Task: estimate the ωB97M-V/SMD//B3LYP-D4 with no outer waters result for [Pd(NH3)2(OH)(H2O)]⁺ dissolved in water (square-planar geometry, singlet state).
Answer: lowest Wiberg bond order from Pd to ammonia 0.36, highest Wiberg bond order from Pd to ammonia 0.45, WBI(Pd–OH) 0.46 and Wiberg index of the palladium–water bond 0.24